compound; space group; system; method; remark; result
chalcopyrite BeSnAs₂; -; temperature: 300; r2SCAN+rVV10; -; "phonon thermal conductivity κph in the direction where it is highest, from the Boltzmann equation with r2SCAN at 300 K 26.26 W/mK; isotopically pure average lattice thermal conductivity at 300 K (r2SCAN, BTE) 26.79 W/mK; r2SCAN BTE 4ph share of heat-carrying phonon scattering at T = 300 K 7.8 %; Λ50 at 300 K (phonon BTE, r2SCAN) 239.1 nm; r2SCAN-BTE κl ∥ a at 300 K 26.26 W/mK; lattice thermal conductivity along the b axis at 300 K (BTE, r2SCAN) 26.26 W/mK"
Ti₃GeN₂; P6₃/mmc; -; linear response in r2SCAN; -; electron-phonon coupling constant λ 0.53
KAuAl₂Te₄; I4₁/acd; temperature: 300; DFT (r2SCAN); -; "phonon thermal conductivity κph in the direction where it is highest, from the Boltzmann equation with r2SCAN at 300 K 0.38 W/mK; isotopically pure average lattice thermal conductivity at 300 K (r2SCAN, BTE) 0.30 W/mK; r2SCAN BTE 4ph share of heat-carrying phonon scattering at T = 300 K 29.6 %; Λ50 at 300 K (phonon BTE, r2SCAN) 4.5 nm; r2SCAN-BTE κl ∥ a at 300 K 0.27 W/mK; lattice thermal conductivity along the b axis at 300 K (BTE, r2SCAN) 0.27 W/mK"
Ca₃MgPd₃; Cmcm; spin-orbit: if heavy; DFT (r2SCAN); -; "ρph(300 K) along the best-conducting direction (r2SCAN, SOC-corrected where applicable) 10.00 μΩ-cm; resistivity along the most resistive direction divided by that along the least resistive (r²SCAN, any spin-orbit correction included) 1.38; phonon-limited resistivity at 77 K from the Ziman formula (r2SCAN, including any spin-orbit correction) 2.23 μΩ-cm; d ln ρe-ph/dT at T = 300 K (r2SCAN, SOC-corrected where applicable) 0.353 % per K; r2SCAN Drude scattering time τ of electrons at 300 K, including any SOC correction 28.7 fs; ωp (r2SCAN + SOC correction, if any) 3.75 eV"
Ra₂Pd₂Au; Cmmm; -; r2SCAN, harmonic; -; "minimum optical phonon frequency at q = 0 (r2SCAN, imaginary given as negative) 37 cm⁻¹; r2SCAN maximum zone-center phonon frequency without the nonanalytic correction 111 cm⁻¹; ω_min at cell-doubling q-points (r2SCAN, negative if imaginary) 11 cm⁻¹; frequency of the leading phonon instability in r²SCAN (negative, 0 if no mode is unstable) 0 cm⁻¹; upper limit of the r2SCAN phonon spectrum 116 cm⁻¹; average phonon frequency (r2SCAN) 67 cm⁻¹"
Sc₅Se₄; R3̄m; -; DFT (PBEsol); the magnetic order is undecided; magnetization M 0.09 μ_B/atom
KGaSb₄; Pnma; temperature: 600, bands: hse06, carriers: holes, doping: 19; perturbation theory (r2SCAN); -; optical dielectric constant (AMSET input) 11.5
BeAl₂Se₄; Fd3̄m; -; DFT (PBEsol); -; "density ρ 4.66 g/cc; E_hull (compound itself excluded from the hull) 27 meV per atom"